First-principles data

With transition-state theory on rev-vdW-DF2//r²SCAN+rVV10 (no better than guessing on published processes), we obtain for the initial uptake of MoCl5 after the inhibitor bis(dimethylamino)dimethylsilane (100 Pa; a layer with a one-molecule gap in each cell wherever it stays) on a-WO₃ (4.1 OH/nm², model of W native oxide) vs. a-SiO₂ (4.1 OH/nm²) (10 Pa precursor partial pressure) (remark: this method missed its lab check on sticking probabilities; first steps on ideal surfaces, not a film's selectivity; one patch of a glass that a learned potential made; the slab has a lower form; this approach missed its lab check on selectivity; uptake on oxidised W is rough) a log₁₀ of the uptake selectivity ratio, oxidized W over SiO₂, at 250 °C of 6.9.